With optB88-vdW//r2SCAN+rVV10, we obtain for the reaction MoCl5 → MoCl4(CH3)* + Cl* (in which the surface's Si-C bond parts, with what it took from the surface in brackets) on a-SiO2 surface terminated by 4.1 Si-CH3 nm⁻² (1.45 nm² cell) (remark: not checked against measurements; may include the release of crowding strain; one patch of a glass that a learned potential made; the slab may have a lower form) a ΔE_r for forming the adsorbed products from the non-interacting reactants of -0.50 eV.